Computed values

According to r2SCAN, MgPdGa (P-62m, no. 189) has a computed band gap of 0.00 eV.
According to HSE06, the random-alloy phase of AgGaSe₁.₅S₀.₅ (I-42d, no. 122) has a computed band gap of 1.58 eV.
At the HSE06 level, the random-alloy phase of Ho₀.₇₅₄Y₀.₂₄₆N (Fm-3m, no. 225) (remark: 4f levels left out) shows a computed band gap of 0.95 eV.
According to r2SCAN, P₂Se₂O₉ (Cc, no. 9) has a computed band gap of 3.38 eV.